In3N7Sc4 (space group Imm2, orthorhombic), C substituting for N (site 3 of 7), on 1 of 14 sublattice sites | DFT (PBEsol) (remark: doubtful: the moment doesn't fit the electron count, so bands are partly filled on this k-mesh) | total spin moment per cell: 0.570 μB | max. atomic spin moment ms: 0.181 μB